Simulation summary

r2SCAN predicts that TlAg₂AsS₄ in #23 has a formation energy of -0.23 eV per atom.
r2SCAN predicts that Pd₄GaAs in #62 has a volume of 15.2 Å³ per atom.
r2SCAN gives V2CrMn in F-43m a mean Bader charge (V) of 0.39 e, a mean Bader charge (Cr) of -0.15 e and a mean Bader charge (Mn) of -0.63 e.
r2SCAN gives Sc₃PdCu₂Al₃ in #189 a width of hyperbolic range of 0.00 eV and a mean interband ε2 from 800 to 2500 nm of 33.
r2SCAN+rVV10 gives Tl3Cr2SbSe6 in C2/m a quadrupole coupling size (Sb) of 22.0 MHz and a highest NQR line (Sb) of 6.39 MHz.
r2SCAN+rVV10 predicts that La₅Fe₂Te₂ in #64 has a net magnetic moment of 0.00 μB per atom.
r2SCAN gives NbVInC in P-3m1 a formation energy of -0.46 eV per atom.
r2SCAN predicts that PdAu8In2 in C2/m has an absorption of a small sphere in water (400 to 700 nm) of 23 μm²/μm³ and an absorption of a small sphere in water (700 to 1350 nm) of 2.8 μm²/μm³.